crystal  space group  case  measured  theory  remark  top zone-centre optical mode [cm-1]
NaCdClBr2  P2_1/m  -  -  GGA-PBEsol  without LO-TO splitting  236
Ba2SrPbSe4  P2/m  +2.25% (001) biaxial strain  -  r²SCAN  without LO-TO splitting  139
Ba4AsSe2I  P2/m  -  -  HSE  without LO-TO splitting  139
ordered Mg0.5Zn0.5Se0.5Te0.5  I2_12_12_1  pressurized to 8 GPa  -  GGA-PBEsol  without LO-TO splitting  339
ordered Cd0.2Zn0.8S0.4Te0.6  R3m  +1.6% (10-10) biaxial strain  -  MACE-MPA-0+D3(BJ) (machine-learned potential)  without LO-TO splitting  289
YClBr2  C2/m  +1.5% (001) biaxial strain  -  PET-MAD-S 1.6+D3(BJ) (machine-learned potential)  without LO-TO splitting  260
W3S8O  Cmmm  pressurized to 8 GPa  -  r²SCAN  without LO-TO splitting  593
B2 NiMn  -  +3% axial strain in the [001] direction  -  BLYP  without LO-TO splitting  214
fluorite-type strontium fluoride  -  +4.5% shear, axes [001] and [110]  unstrained SrF2 (fluorite, Fm-3m): highest zone-centre phonon = 383 cm⁻¹ (300 K)  GGA-PBEsol  without LO-TO splitting  292
ordered Ba2Sb0.5As0.5  P4/mmm  -  -  PET-OMat-S (machine-learned potential)  without LO-TO splitting  117
Ir2CuPt  Fm-3m  -  -  PET-OMat-S (machine-learned potential)  without LO-TO splitting  185
YAgGe2S4  P2/m  -  -  r²SCAN  without LO-TO splitting  294